r2SCAN+rVV10 predicts that Bi2Mg (space group C2/m, no. 12) has a volume-normalized absorption cross section of a small nanosphere in water (400–700 nm) of 14 μm²/μm³ and a volume-normalized absorption cross section of a small nanosphere in water (700–1350 nm) of 4.2 μm²/μm³.